DFT results

Formula; Symmetry; Functional; Calculated smallest direct gap [eV]; lab value
Ba3SrSi2S8; C2, no. 5; r²SCAN; 3.663; -
CaCl2; R-3m; PBEsol+D3(BJ); 5.423; CaCl2 (Pnnm): band gap = 10.5 eV (single crystal, XPS and quantum yield)